Task: estimate the HSE06 result for a silicon dangling bond with three silicon back bonds near the interface of aluminum-doped HfO2 on SiO2/Si(001) (depth 0.7 Å in the Si, upper (001) face against SiO2, interface 1) (remark: one site in one model; this method missed its lab check).
Answer: A_iso(29Si) of the atom with the highest spin population, q = 0 -271.8 MHz